DFT results

We ran PET-OMat-S (machine-learned potential) on Zn₂AuMn in P4/mmm and found that its shear modulus (Hill average) is 37.68 GPa, its Young's modulus (Hill average) is 100.4 GPa, its elastic constant C11 is 147.1 GPa, its elastic constant C12 is 64.30 GPa, its elastic constant C13 is 88.18 GPa and its elastic constant C33 is 123.7 GPa.
We ran DFT (LDA) on γ-copper(I) chloride(110) (5.8 Å thin film) (remark: doubtful: it includes the strain energy of another functional's geometry) and found that its surface energy is 0.1 J/m2.
When InPb4Te5 in I4/mmm is calculated with DFT-PBE (remark: doubtful: it includes the strain energy of another functional's geometry), the energy of formation is -0.4 eV/atom.
When Pt2Mo-type Ni₂V(010) in Immm (7.0 Å thin film) is calculated with DFT-PBEsol, the density of states within about 0.2 eV of the Fermi level is 1.240 states/eV per atom.
When ZnMg₂Si₃N₆(010) in Cm (9.2 Å thin film) is calculated with PW91 (remark: doubtful: it includes the strain energy of another functional's geometry), the surface energy is 1.0 J/m2.
We ran PET-MAD-S 1.6 (machine-learned potential) on a neutral Ag antisite on the Mg site (Ag_Mg) in magnesium silver antimonide in I-4m2 (+1.2% biaxial (001) strain, 24-atom supercell, elemental reference states) and found that its defect formation energy is 1.1 eV.
When a neutral P vacancy defect (Vac_P) in AlGa₂PAs₂ in Imm2 (periodic cell with 30 atoms) is calculated with DFT (r2SCAN), the calculated widest gap near the Fermi level is 0.404 eV and the calculated gap between filled and empty levels is 0.000 eV.
We ran MACE-MPA-0 (machine-learned potential) on a neutral Si vacancy defect (Vac_Si) (site 1 of 3) in MoSi₃C₄ in P3m1 (relative to the pure elements, supercell of 32 atoms) and found that its defect formation energy is 6.2 eV.
When a neutral Ge vacancy (site 1 of 3) in Ge3Si13 in Cm (32-atom cell) is calculated with DFT-PBE, the calculated gap between filled and empty levels is 0.000 eV.
We ran DFT-PBEsol on a neutral Al vacancy defect (Vac_Al) in 3C-aluminum nitride (periodic cell with 54 atoms) and found that its net spin moment of the cell is 3 μB and its largest spin moment on one atom is 0.434 μB.
When Mg₃Al₃In₂ScO₁₂ in Cm is calculated with DFT (LDA), the mean electron mass is 0.35 m_e.
When Sn substituting for As (next to 1 Al and 3 Ga) in CuPt-ordered GaAlAs2 in R3m (1 in 14) is calculated with DFT-PBEsol, the lattice constant a is 4.035 Å, the lattice constant c is 19.93 Å, the mean distance from the doped site to its 4 nearest neighbours is 2.587 Å and the change in volume per atom is 1.807 %.
When Pd₂LaGe₂ in I4/mmm is calculated with DFT-PBEsol, the density of states within about 0.2 eV of the Fermi level is 0.556 states/eV per atom.
When Al₂NiRu in P4/mmm is calculated with DFT-PBEsol, the energy of formation is -0.7 eV/atom.
When ordered Sc₀.₅Ga₀.₅N in P4/mmm is calculated with PBE0, the calculated band gap is 1.1 eV.
We ran DFT-PBE on a neutral Si vacancy defect (Vac_Si) (site 1 of 2) in ordered Ge₀.₅Si₂.₅N₄ in I-4 (periodic cell with 28 atoms) and found that its net spin moment of the cell is 4 μB.